First-principles data

Calculations on CaSc2Ga4 in Immm with DFT-r2SCAN yield a Ga–Ga nearest-neighbor distance of 2.51 angstrom, a distance between the nearest scandium and gallium atoms of 2.82 angstrom and a distance between the nearest calcium and gallium atoms of 3.13 angstrom.
Calculations on BiGaCrO5 in C2/c with r2SCAN+U yield a distance between the nearest gallium and oxygen atoms of 1.83 angstrom, a distance between the nearest chromium and oxygen atoms of 1.85 angstrom and a distance between the nearest bismuth and oxygen atoms of 2.39 angstrom.